First-principles data

Formula	Space group	Functional	Result
Cu$_{2}$In$_{3}$Sr	Cmcm	r2SCAN	Cu 3d PDOS per atom integrated over occupied states 9.8; occupied Cu 3d band center relative to the Fermi level -3.26 eV; In 5s PDOS per atom integrated over occupied states 1.2; occupied In 5s band center relative to the Fermi level -6.08 eV; In 5p PDOS per atom integrated over occupied states 2.6; occupied In 5p band center relative to the Fermi level -2.96 eV
Eu2Os2Si2B	C2/m	r2SCAN	Eu 5d PDOS per atom integrated over occupied states 1.7; occupied Eu 5d band center relative to the Fermi level -3.06 eV; Eu 4f PDOS per atom integrated over occupied states 6.7; occupied Eu 4f band center relative to the Fermi level -0.37 eV; Os 5d PDOS per atom integrated over occupied states 7.1; occupied Os 5d band center relative to the Fermi level -2.86 eV
O$_{24}$P$_{6}$SbTi$_{3}$V$_{2}$	R3	r2SCAN+U	Ti 3d PDOS per atom integrated over occupied states 1.9; Ti 3d-band center vs. VBM (occupied states) -5.50 eV; V 3d PDOS per atom integrated over occupied states 3.4; V 3d-band center vs. VBM (occupied states) -0.93 eV; Sb 5s PDOS per atom integrated over occupied states 1.8; Sb 5s-band center vs. VBM (occupied states) -6.95 eV
CaIr2Zn4	I4/mmm	r2SCAN	Ir 5d PDOS per atom integrated over occupied states 8.5; occupied Ir 5d band center relative to the Fermi level -2.62 eV; Zn 3d PDOS per atom integrated over occupied states 10; occupied Zn 3d band center relative to the Fermi level -7.52 eV
Rb2B2S7	C2/c	r2SCAN+rVV10	Rb 4p PDOS per atom integrated over occupied states 6.0; Rb 4p-band center vs. VBM (occupied states) -10.12 eV; B 2p PDOS per atom integrated over occupied states 2.3; S 3p PDOS per atom integrated over occupied states 4.4; S 3p-band center vs. VBM (occupied states) -2.83 eV
AgGa$_{3}$Y$_{2}$	P6$_{3}$/mmc	r2SCAN	Ga 4p PDOS per atom integrated over occupied states 2.3; occupied Ga 4p band center relative to the Fermi level -2.76 eV
Au$_{2}$Rb$_{2}$Se$_{3}$	C2/c	r2SCAN+rVV10	Rb 4p PDOS per atom integrated over occupied states 6.0; Rb 4p-band center vs. VBM (occupied states) -10.85 eV; Au 5d PDOS per atom integrated over occupied states 9.6; Au 5d-band center vs. VBM (occupied states) -3.22 eV; Se 4p PDOS per atom integrated over occupied states 4.6; Se 4p-band center vs. VBM (occupied states) -2.31 eV
AuCNSc$_{3}$	P$\bar{3}$m1	r2SCAN	N 2p PDOS per atom integrated over occupied states 4.3; occupied N 2p band center relative to the Fermi level -4.05 eV